We ran r2SCAN+U on trigonal LaMnFeO6 (No. 149) and found that its density is 5.24 g/cm³.
We ran DFT-r2SCAN on tetragonal Mn4Ru2TlTe2 (No. 139) and found that its largest atomic moment is 3.67 μB, its magnetisation is 0.00 T, its size of the spin polarisation at Fermi level is 0.0 % and its lead of parallel spins over the best other order is -251 meV per magnetic atom.
We ran DFT-r2SCAN on Ba2MgO2Cl2 (I4/mmm) and found that its formation energy is -2.89 eV/atom.
We ran DFT-PBE on tetragonal Mn5Ir2PtTe2 (No. 129) and found that its net magnetic moment is 0.00 μB/atom.